Calculated properties

Crystal, Space group, Method, Result, expt.
Sc2ZrN2, "Immm, #71", HSE06, volume per atom 14.1 Å^3/atom, -
IrNiCu, "I4mm, #107", AM05, average DOS within approximately ±0.2 eV of the Fermi level 1.304 states/eV per atom; average vF 2.611 10⁵ m/s, -
D022 TaAl3, -, r2SCAN, cell parameter a 3.836 Å; unit-cell parameter c 8.505 Å; mass density 6.951 g/cc; mean NN distance 2.712 Å, "a = 3.84 Å (tI8), density = 6.74 g/cm³ (tetragonal, theoretical density)"
CsSr2SbO, "P4/mmm, #123", HSE06, formation energy per atom -1.35 eV/atom, -